## tetragonal Ag1 Cu1 Ga2 Se4 (I-4)
DFT (PBEsol) results
a-axis length: 5.738 Å
c: 11.21 Å

## trigonal Hf3 S4 Se2 (P-3m1), P atom occupying a Se lattice site (P_{Se}), 1 out of 8
PBE+D3(BJ) results
a-axis length: 3.634 Å
c: 17.42 Å
average nearest-neighbor distance at the 3-coordinate dopant site: 2.558 Å
volumetric strain based on volume per atom: -1.430 %